{"formula": "the gas-phase dissociation IrF2(NH2) → IrF(NH2) + F", "xc": "PBE0-D3(BJ)//ωB97X-D3(BJ)", "remark": "not checked against measurements; a ground state's spin is unsure", "BDE(0 K) [eV]": 3.77}
{"formula": "gas-phase Ti(SH)2 fragmentation yielding Ti(SH) and SH", "xc": "r²SCAN-D4//ωB97X-D3(BJ)", "remark": "not checked against measurements", "BDE(0 K) [eV]": 3.71}
{"formula": "gas-phase SiCl2(CO) fragmentation yielding SiCl2 and CO", "xc": "CCSD(T)//ωB97X-D3(BJ)", "remark": "not checked against measurements", "BDE(0 K) [eV]": 0.03}
{"formula": "IrOF → IrF + O (gas phase)", "xc": "B2GP-PLYP-D3(BJ)//ωB97X-D3(BJ)", "remark": "not checked against measurements; includes a large, rough spin-orbit shift", "BDE(0 K) [eV]": 6.16}
{"formula": "the gas-phase dissociation BiI2 → BiI + I", "xc": "CCSD(T)//ωB97X-D3(BJ)", "remark": "not checked against measurements", "BDE(0 K) [eV]": 1.57}
{"formula": "gas-phase dissociation AlF3(PMe3) → AlF3 + PMe3", "xc": "r²SCAN-D4//ωB97X-D3(BJ)", "remark": "not checked against measurements", "BDE(0 K) [eV]": 1.60}
{"formula": "gas-phase dissociation BMe2(O2CH) → BMe(O2CH) + CH3", "xc": "B2GP-PLYP-D3(BJ)//ωB97X-D3(BJ)", "remark": "not checked against measurements", "BDE(0 K) [eV]": 3.36}
{"formula": "gas-phase dissociation MgCp(SH) → Mg(SH) + Cp", "xc": "B2GP-PLYP-D3(BJ)//ωB97X-D3(BJ)", "remark": "not checked against measurements", "BDE(0 K) [eV]": 3.58}
{"formula": "gas-phase dissociation ZnMe(nBu) → Zn(nBu) + CH3", "xc": "CCSD(T)//ωB97X-D3(BJ)", "remark": "not checked against measurements", "BDE(0 K) [eV]": 3.17}
{"formula": "gas-phase LaCl2(SH) fragmentation yielding LaCl2 and SH", "xc": "r²SCAN-D4//ωB97X-D3(BJ)", "remark": "not checked against measurements", "BDE(0 K) [eV]": 3.89}
{"formula": "the gas-phase dissociation BBr3(py) → BBr3 + pyridine", "case": "py: pyridine", "xc": "ωB97M-V//ωB97X-D3(BJ)", "remark": "not checked against measurements", "BDE(0 K) [eV]": 1.24}
{"formula": "the gas-phase dissociation Si(NH2)(OMe)3 → Si(NH2)(OMe)2 + OCH3", "xc": "PBE0-D3(BJ)//ωB97X-D3(BJ)", "remark": "not checked against measurements", "BDE(0 K) [eV]": 4.97}
{"formula": "gas-phase dissociation CF3CHFCF3 → i-C3F7 + H", "case": "parent molecule: 1,1,1,2,3,3,3-heptafluoropropane", "xc": "PBE0-D3(BJ)//ωB97X-D3(BJ)", "remark": "not checked against measurements", "BDE(0 K) [eV]": 4.13}
{"formula": "gas-phase dissociation AlMe2(OSiMe3) → AlMe(OSiMe3) + CH3", "xc": "B2GP-PLYP-D3(BJ)//ωB97X-D3(BJ)", "remark": "not checked against measurements", "BDE(0 K) [eV]": 3.45}
{"formula": "gas-phase dissociation AsH(NHMe)2 → As(NHMe)2 + H", "xc": "CCSD(T)//ωB97X-D3(BJ)", "remark": "not checked against measurements", "BDE(0 K) [eV]": 2.96}
{"formula": "the gas-phase dissociation CCl2Br → CClBr + Cl", "xc": "r²SCAN-D4//ωB97X-D3(BJ)", "remark": "not checked against measurements", "BDE(0 K) [eV]": 3.09}
{"formula": "the gas-phase dissociation Mo(CO)5(PH3) → Mo(CO)4(PH3) + CO", "xc": "ωB97M-V//ωB97X-D3(BJ)", "remark": "not checked against measurements", "BDE(0 K) [eV]": 1.59}
{"formula": "gas-phase dissociation AgCl(CNMe) → Ag(CNMe) + Cl", "case": "CNMe: methyl isocyanide", "xc": "ωB97M-V//ωB97X-D3(BJ)", "remark": "not checked against measurements", "BDE(0 K) [eV]": 4.62}
{"formula": "the gas-phase dissociation SnCl2(OH2) → SnCl2 + H2O", "xc": "r²SCAN-D4//ωB97X-D3(BJ)", "remark": "not checked against measurements", "BDE(0 K) [eV]": 0.68}
{"formula": "gas-phase dissociation MgH(OEt) → MgH + OEt", "xc": "r²SCAN-D4//ωB97X-D3(BJ)", "remark": "not checked against measurements; a structure keeps a stray imaginary mode", "BDE(0 K) [eV]": 3.85}
{"formula": "the gas-phase dissociation GaH2(NiPr2) → GaH2 + NiPr2", "xc": "PBE0-D3(BJ)//ωB97X-D3(BJ)", "remark": "not checked against measurements", "BDE(0 K) [eV]": 3.23}
{"formula": "gas-phase NbO(OH)2 fragmentation yielding NbO(OH) and OH", "xc": "r²SCAN-D4//ωB97X-D3(BJ)", "remark": "not checked against measurements", "BDE(0 K) [eV]": 5.26}
{"formula": "gas-phase RhCl(PF3)2 fragmentation yielding RhCl(PF3) and PF3", "xc": "PBE0-D3(BJ)//ωB97X-D3(BJ)", "remark": "not checked against measurements; a ground state's spin is unsure", "BDE(0 K) [eV]": 1.99}
{"formula": "the gas-phase dissociation Ta(NtBu)(OH)2 → Ta(OH)2 + NtBu", "xc": "PBE0-D3(BJ)//ωB97X-D3(BJ)", "remark": "not checked against measurements; a ground state's spin is unsure", "BDE(0 K) [eV]": 5.73}
{"formula": "gas-phase dissociation CuCl(C2Me2) → CuCl + MeC≡CMe", "case": "C2Me2: 2-butyne", "xc": "r²SCAN-D4//ωB97X-D3(BJ)", "remark": "not checked against measurements", "BDE(0 K) [eV]": 2.14}
{"formula": "gas-phase dissociation Zn(Me-amd) → Zn + Me-amd", "case": "Me-amd: N,N'-dimethylacetamidinato", "xc": "ωB97M-V//ωB97X-D3(BJ)", "remark": "not checked against measurements", "BDE(0 K) [eV]": 1.12}
{"formula": "gas-phase Ta(CF3)Cl4 fragmentation yielding TaCl4 and CF3", "xc": "B2GP-PLYP-D3(BJ)//ωB97X-D3(BJ)", "remark": "not checked against measurements", "BDE(0 K) [eV]": 2.18}
{"formula": "NiI2 → NiI + I (gas phase)", "xc": "r²SCAN-D4//ωB97X-D3(BJ)", "remark": "not checked against measurements", "BDE(0 K) [eV]": 3.01}
{"formula": "SnF3(NH2) → SnF2(NH2) + F (gas phase)", "xc": "ωB97M-V//ωB97X-D3(BJ)", "remark": "not checked against measurements", "BDE(0 K) [eV]": 4.65}
{"formula": "gas-phase dissociation GaCl2(Me-amd) → GaCl2 + Me-amd", "case": "Me-amd: N,N'-dimethylacetamidinato", "xc": "r²SCAN-D4//ωB97X-D3(BJ)", "remark": "not checked against measurements", "BDE(0 K) [eV]": 3.90}
{"formula": "the gas-phase dissociation HCOF → CHF + O", "xc": "B2GP-PLYP-D3(BJ)//ωB97X-D3(BJ)", "remark": "not checked against measurements", "BDE(0 K) [eV]": 8.00}
{"formula": "the gas-phase dissociation Hf(NMe2)3(OEt) → Hf(NMe2)3 + OEt", "xc": "ωB97M-V//ωB97X-D3(BJ)", "remark": "not checked against measurements; a structure keeps a stray imaginary mode", "BDE(0 K) [eV]": 5.29}